Crystal	Symmetry	Case	Functional	Remark	top zone-centre optical mode [1/cm]
rhombohedral Zn5S2Se2Te	#160	-	PET-OMat-S+D3(BJ) (machine-learned potential)	without LO-TO splitting	329
tetragonal TaTi4C4	#87	-	r²SCAN	without LO-TO splitting	678
rhombohedral In2LuKBr6	#146	-	r²SCAN	without LO-TO splitting	167
orthorhombic Cd2BeO3	#44	-1.6% equibiaxial strain in (001)	MACE-MPA-0+D3(BJ) (machine-learned potential)	without LO-TO splitting	736
cubic Zn3CuTe4	#215	+2% equibiaxial strain in (110)	MACE-MPA-0 (machine-learned potential)	without LO-TO splitting	159
rhombohedral Ga3InP3Sb	#160	lattice fixed to that of InAl3P3Sb	r²SCAN	without LO-TO splitting	362
cubic MgRbCl3	-	-0.5% equibiaxial strain in (110)	GGA-PBEsol	without LO-TO splitting	288
monoclinic LiBO2	#15	-	MACE-MPA-0+D3(BJ) (machine-learned potential)	without LO-TO splitting	1115